formula; symmetry; system; method; remark; result
MnZn; #221; (110) slab, 8.3 Å slab; PBEsol; -; "density of states within about 0.2 eV of the Fermi level 0.902 states/eV per atom; largest spin moment on one atom 3.218 μB"
PtCu₃; #12; -; LDA; -; "density of states within about 0.2 eV of the Fermi level 0.358 states/eV per atom; mean Fermi velocity 6.771 10⁵ m/s"
bcc Ta; -; (111) slab, 12.5 Å slab; PBE; -; density of states within about 0.2 eV of the Fermi level 1.313 states/eV per atom
Mn₃Ir; -; (0001) slab, around 8 angstroms thick, outermost manganese swapped out for aluminum; LDA; -; density of states within about 0.2 eV of the Fermi level 0.862 states/eV per atom
body-centered cubic Au; -; (110) slab, 4.6 Å slab; PW91+SOC; -; density of states within about 0.2 eV of the Fermi level 0.343 states/eV per atom
TaWS2Se2; Cm; sheet, 2 layers; LDA; -; density of states within about 0.2 eV of the Fermi level 0.537 states/eV per atom
HfW₅N₆; #162; (101̄0) slab, 8.6 Å slab; PBE; -; density of states within about 0.2 eV of the Fermi level 0.519 states/eV per atom
TiSi₂; -; (001) slab, around 9 angstroms thick, outermost titanium swapped out for tantalum; SCAN; -; density of states within about 0.2 eV of the Fermi level 0.581 states/eV per atom
W₂CoB₂; #71; -; RPBE; -; density of states within about 0.2 eV of the Fermi level 0.478 states/eV per atom
InGaNSb; R3m; (11-20) surface, 5.8 Å film; LDA; doubtful; density of states within about 0.2 eV of the Fermi level 0.149 states/eV per atom
Hf₅C₂N₃; #166; (100) slab, 11.1 Å slab; PBE; -; density of states within about 0.2 eV of the Fermi level 0.315 states/eV per atom
rock-salt InP; #225; (110) slab, 5.8 Å slab; rSCAN; -; density of states within about 0.2 eV of the Fermi level 0.560 states/eV per atom
W₃Mo; #65; (010) slab, 6.7 Å slab; r²SCAN+SOC; doubtful; density of states within about 0.2 eV of the Fermi level 0.769 states/eV per atom
W₂MoGe₂Si₄; #44; (010) slab, 9.8 Å slab; PBE; -; density of states within about 0.2 eV of the Fermi level 0.568 states/eV per atom
InTe; Fm-3m; (001) surface, 9.4 Å film; PBE; -; density of states within about 0.2 eV of the Fermi level 0.434 states/eV per atom
Ta2TiC3; P-3m1; (10-10) surface, 8.1 Å film; PBEsol; -; density of states within about 0.2 eV of the Fermi level 0.380 states/eV per atom
hcp Tc; P63/mmc; (10-10) surface, 11.8 Å film; r²SCAN+rVV10; -; density of states within about 0.2 eV of the Fermi level 0.896 states/eV per atom
GeSi₂C₂Sn; #156; (112̄0) slab, 7.0 Å slab; PBEsol; -; density of states within about 0.2 eV of the Fermi level 0.436 states/eV per atom
fcc Cu; -; (001) slab, 14.3 Å slab; PBEsol; -; density of states within about 0.2 eV of the Fermi level 0.319 states/eV per atom
TlIn; #166; (112̄0) slab, 10.4 Å slab; PBEsol; -; density of states within about 0.2 eV of the Fermi level 0.640 states/eV per atom
Sc3CoC4; Immm; (100) surface, 8.5 Å film; PBEsol; -; density of states within about 0.2 eV of the Fermi level 0.592 states/eV per atom
TaMoN₂; #164; (101̄0) slab, 9.9 Å slab; rev-vdW-DF2; -; density of states within about 0.2 eV of the Fermi level 0.407 states/eV per atom
purple plague (AuAl₂); -; (111) slab, 10.4 Å slab; MS2; -; density of states within about 0.2 eV of the Fermi level 0.499 states/eV per atom
In₂GaAl₃As₆; #12; (100) slab, 20.4 Å slab; LDA; -; density of states within about 0.2 eV of the Fermi level 0.353 states/eV per atom